Simulation summary

With transition-state theory on HSE06-D3(BJ)//r2SCAN+rVV10, we obtain for the reaction [CHO2]* + Ru(EtCp)2 → EtCp* + [CHO2]Ru(EtCp) (Ru(EtCp)2 = bis(ethylcyclopentadienyl)ruthenium) at a full inhibitor layer of HCOOH (bound by HCOOH + NH2* → CHO2* + NH3; 4.3 per nm²), less one molecule per cell, on a-Si<sub>3</sub>N<sub>4</sub> with 4.3 NH<sub>2</sub>/nm² and 4.3 NH/nm² (lateral cell area 1.16 nm², under 10 Pa of gas) (remark: not checked against measurements; a higher saddle may lie on the way; crowded by its periodic images; from a constrained structure, not a true saddle; its edge-sharing tetrahedra may be unusually reactive; one patch of a glass that a learned potential made; the slab has a lower form; with estimated vibrations) a log10 of net reaction events per site per second at 150 °C, disregarding competing reactions of -41.2, a log10 of net reaction events per site per second at 250 °C, disregarding competing reactions of -33.6 and a log10 of net reaction events per site per second at 350 °C, disregarding competing reactions of -28.4.
Calculations on the reaction Ru(PhEt)(Et-chd) → Ru(PhEt)* + Et-chd* (Ru(PhEt)(Et-chd) = (1-ethyl-1,4-cyclohexadiene)(ethylbenzene)ruthenium) at a full inhibitor layer of bis(dimethylamino)dimethylsilane (bound by SiMe2(NMe2)2 → SiC6H17N2* + ½ H2; 1.9 per nm²), less one molecule per cell, on clean Ru(0001) (lateral cell area 1.57 nm², under 10 Pa of gas) with transition-state theory on rev-vdW-DF2//r2SCAN+rVV10 (remark: not checked against measurements; a by-product's leaving isn't counted; its electronic state is in doubt; the product can fall back, so it assumes a further step that takes 1 s; with estimated vibrations) yield a log10 of net reaction events per site per second at 150 °C, disregarding competing reactions of -0.8, a log10 of net reaction events per site per second at 250 °C, disregarding competing reactions of -1.8 and a log10 of net reaction events per site per second at 350 °C, disregarding competing reactions of -3.8.
Calculations on the reaction [C4H7O]* + HfI4 → I* + [C4H7O]HfI3* at a full inhibitor layer of butanal (bound by butanal → C4H7O* + ½ H2; 4.0 per nm²) on bare W(110) (1.48 nm² cell, gas at 10 Pa) with transition-state theory on r2SCAN+rVV10 (remark: not checked against measurements; a product has no bond to the surface, and might desorb; from a constrained structure, not a true saddle; the product can fall back, so it assumes a further step that takes 1 s; the top may be a constrained point on the way into the layer; with estimated vibrations) yield a log10 of net reaction events per site per second at 150 °C, disregarding competing reactions of -5.3, a log10 of net reaction events per site per second at 250 °C, disregarding competing reactions of -7.0 and a log10 of net reaction events per site per second at 350 °C, disregarding competing reactions of -8.2.
Calculations on the reaction O-H* + TiCl4 → O-TiCl3* + HCl at a full inhibitor layer of bis(dimethylamino)dimethylsilane (bound by SiMe2(NMe2)2 + H* → SiC4H12N* + C2H7N; 2.1 per nm²), less one molecule per cell, on a-SiO<sub>2</sub> with an OH site density of 4.1 sites/nm² (lateral cell area 1.45 nm², under 10 Pa of gas) with transition-state theory on r2SCAN+rVV10 (remark: not checked against measurements; a higher saddle may lie on the way; an unconfirmed saddle; one patch of a glass that a learned potential made; the reference layer relaxed to a lower form; the slab has a lower form; with estimated vibrations) yield a log10 of net reaction events per site per second at 150 °C, disregarding competing reactions of 0.9, a log10 of net reaction events per site per second at 250 °C, disregarding competing reactions of 0.7 and a log10 of net reaction events per site per second at 350 °C, disregarding competing reactions of 0.6.
With transition-state theory on optB88-vdW//r2SCAN+rVV10, we obtain for the reaction HexSH → C6H13S* + H* (by S-H scission; HexSH = hexanethiol) on amorphous HfO2 with 6.7 OH per nm² (1.19 nm² cell, gas at 10 Pa) (remark: r2SCAN+rVV10 missed its lab check on sticking probabilities; one patch of a glass that a learned potential made; other bonds change too; the product can fall back, so it assumes a further step that takes 1 s; with estimated vibrations) a log10 of net reaction events per site per second at 150 °C, disregarding competing reactions of -4.7, a log10 of net reaction events per site per second at 250 °C, disregarding competing reactions of -5.6, a log10 of net reaction events per site per second at 350 °C, disregarding competing reactions of -7.0 and a log10 of net reaction events per site per second at 450 °C, disregarding competing reactions of -8.1.
With transition-state theory on optB88-vdW//r2SCAN+rVV10, we obtain for the reaction [C5H7O2]* + Mo(PhEt)2 → [C5H7O2]Mo(PhEt)* + PhEt (Mo(PhEt)2 = bis(ethylbenzene)molybdenum) at a full inhibitor layer of acetylacetone (enol) (bound by Hacac + OH* → C5H7O2* + H2O; 3.6 per nm²) on amorphous Al2O3 with 7.2 OH per nm² (1.11 nm² cell, gas at 10 Pa) (remark: not checked against measurements; crowded by its periodic images; from a constrained structure, not a true saddle; one patch of a glass that a learned potential made; the slab has a lower form; the top may be a constrained point on the way into the layer; the true top may be higher; with estimated vibrations) a log10 of net reaction events per site per second at 150 °C, disregarding competing reactions of -17.9, a log10 of net reaction events per site per second at 250 °C, disregarding competing reactions of -14.9 and a log10 of net reaction events per site per second at 350 °C, disregarding competing reactions of -12.9.
With transition-state theory on optB88-vdW//r2SCAN+rVV10, we obtain for the reaction SiMe2(nOct)(NMe2) → SiMe2(nOct)* + NMe2* (SiMe2(nOct)(NMe2) = (dimethylamino)dimethyl(octyl)silane) on bare Cu(111) (1.48 nm² cell, gas at 10 Pa) (remark: r2SCAN+rVV10 missed its lab check on sticking probabilities; crowded by its periodic images; the product can fall back, so it assumes a further step that takes 1 s; with estimated vibrations) a log10 of net reaction events per site per second at 150 °C, disregarding competing reactions of -10.2, a log10 of net reaction events per site per second at 250 °C, disregarding competing reactions of -8.9, a log10 of net reaction events per site per second at 350 °C, disregarding competing reactions of -10.2 and a log10 of net reaction events per site per second at 450 °C, disregarding competing reactions of -11.3.